{"formula": "an uncharged 180° domain wall in an SnS-type monolayer of Ge2SSe (Ge and S above, Ge and Se below)", "case": "started on a row with an upper metal, two walls per 6 cells", "xc": "DFT-PBEsol", "remark": "not checked against measurements; the wall may be at a saddle, and functionals differ widely", "domain wall energy (negative if stripe domains are favored) [meV/Å]": 43.85, "maximum polar displacement within a domain as a fraction of the single-domain value": 0.78}
{"formula": "uncharged 180° domain wall in an SnS-type monolayer of Ge2STe (Ge and S above, Ge and Te below)", "case": "wall initially centred on an upper-metal row, two walls per 10-cell supercell", "xc": "r2SCAN+rVV10", "remark": "not checked against measurements; the wall may be at a saddle, and functionals differ widely", "domain wall energy (negative if stripe domains are favored) [meV/Å]": 158.70, "maximum-slope wall width between rows [Å]": 5.8, "maximum polar displacement within a domain as a fraction of the single-domain value": 1.07}
{"formula": "uncharged 180° domain wall in SnS-type GeS monolayer", "case": "at +2% strain along the armchair axis with the other axis held, started between two rows, two walls per 10 cells", "xc": "DFT (LDA)", "remark": "not checked against measurements; the wall may be at a saddle, and functionals differ widely", "domain wall energy (negative if stripe domains are favored) [meV/Å]": 73.02, "maximum-slope wall width between rows [Å]": 5.2, "maximum polar displacement within a domain as a fraction of the single-domain value": 0.99}
{"formula": "uncharged 180° domain wall in an NbOI2-type monolayer of NbOFCl (Cl and F on alternate bridges, with the metals paired across Cl)", "case": "started between two pairs of chains, two walls per 2 cells", "xc": "DFT-PBEsol", "remark": "not checked against measurements; the wall may be at a saddle, and functionals differ widely", "domain wall energy (negative if stripe domains are favored) [meV/Å]": -2.01, "maximum polar displacement within a domain as a fraction of the single-domain value": 1.07}
{"formula": "uncharged 180° domain wall in an SnS-type monolayer of Sn2STe (Sn and S above, Sn and Te below)", "case": "started on a row with a lower metal, two walls per 6 cells", "xc": "DFT-PBEsol", "remark": "not checked against measurements; the wall may be at a saddle, and functionals differ widely", "domain wall energy (negative if stripe domains are favored) [meV/Å]": 25.97, "maximum polar displacement within a domain as a fraction of the single-domain value": 0.95}
{"formula": "an uncharged 180° domain wall in an SnS-type monolayer of PbGeS2 (Ge and S above, Pb and S below)", "case": "started on a row with an upper metal, two walls per 10 cells", "xc": "r2SCAN+rVV10", "remark": "not checked against measurements; the wall may be at a saddle, and functionals differ widely", "domain wall energy (negative if stripe domains are favored) [meV/Å]": 86.39, "maximum-slope wall width between rows [Å]": 6.3, "maximum polar displacement within a domain as a fraction of the single-domain value": 1.15}
{"formula": "uncharged 180° domain wall in SnS-type SiS monolayer", "case": "wall initially centred on an upper-metal row, two walls per 10-cell supercell", "xc": "r2SCAN+rVV10", "remark": "not checked against measurements; the wall may be at a saddle, and functionals differ widely", "domain wall energy (negative if stripe domains are favored) [meV/Å]": 329.54, "maximum-slope wall width between rows [Å]": 3.9, "maximum polar displacement within a domain as a fraction of the single-domain value": 1.07}